First-principles data

When monoclinic Ge₃C (P2/m) is calculated with GGA-PBE, the min. optical phonon freq. at Γ (imag. as negative) is 54.81 cm^-1.
We ran PBE+D3(BJ) on trigonal Ga₄TeSe₂S (P3m1) (+1% uniaxial strain along [11-20]) and found that its calculated band-gap energy is 0.31 eV.